formula  space group  system  theory  remark  result
cubic Mo (molybdenum)  Im3̄m  vacancy-trapped hydrogen, H in 5-fold Mo coordination  PBEsol on rescaled r²SCAN geometries  -  E_b of interstitial H to the vacancy (no ZPE, E_b > 0 for attraction) 1.04 eV; trapping energy of interstitial hydrogen at the vacancy (positive if trapping is favourable, including r2SCAN zero-point energy) 1.17 eV
tetragonal IrO₂ (iridium(IV) oxide)  P4₂/mnm  V_O–H complex, H adjacent to 3 Ir and 1 O  RPBE on rescaled r²SCAN geometries  not checked against measurements  E_b of interstitial H to the vacancy (no ZPE, E_b > 0 for attraction) 0.71 eV; trapping energy of interstitial hydrogen at the vacancy (positive if trapping is favourable, including r2SCAN zero-point energy) 0.87 eV
cubic Au (gold)  Fm3̄m  vacancy-trapped hydrogen, H in 3-fold Au coordination  r2SCAN meta-GGA  -  E_b of interstitial H to the vacancy (no ZPE, E_b > 0 for attraction) 0.34 eV; E_bind(H_i–vacancy) incl. ZPE (attraction positive) 0.32 eV
cubic Al1 Os1  Pm3̄m  V_Al–H complex, H coordinated by 1 Os and 3 Al, one Os atom displaced from its own site onto the Al sublattice  r2SCAN meta-GGA  not checked against measurements; the lone vacancy reconstructs, with one Os atom moved from its own site to a site of Al  E_b of interstitial H to the vacancy (no ZPE, E_b > 0 for attraction) 0.88 eV; E_bind(H_i–vacancy) incl. ZPE (attraction positive) 0.92 eV